formula; symmetry; functional; result
CaNi2(AsO4)2; R-3; r2SCAN+U; elastic modulus c15 6.7 GPa
BaCu6P4; I4/mmm; DFT (r2SCAN); "reflectance at 450 nm 16 %; reflectance at 550 nm 23 %; reflectance at 633 nm 76 %; reflectance at 650 nm 80 %"
LaNi2B; P6222; DFT (r2SCAN); "real part of the relative permittivity at 633 nm -1.3; imaginary permittivity ε″ at 633 nm 27"
La2ZnSb; Amm2; r2SCAN+rVV10; "NN Zn–Sb separation 2.84 angstrom; NN La–Zn separation 3.20 angstrom"